First-principles data

Q: What does SevenNet-0 (machine-learned potential) give for In4P2AsSb [R3m]?
A: The bulk modulus is 42 GPa.

Task: estimate the rev-vdW-DF2 result for phosphorus at the sulfur position (P_{S}) in Sn₃S₂Se₄ [P3̄m1] (25% P).
Answer: lattice constant a 3.857 Å, lattice constant c 17.37 Å, mean distance from the doped site to its 3 nearest neighbours 2.542 Å and change in volume per atom -0.979 %

Task: estimate the GFN1-xTB (tight binding) result for AlGa₃P₄ [P4̄3m].
Answer: energy of mixing from GaP and AlP in the F-43m structure -34.48 meV/atom

Task: estimate the r²SCAN+rVV10 result for the (010) facet of SnSiO₄ [P2₁2₁2] (9.8 Å film).
Answer: calculated smallest direct gap 2.544 eV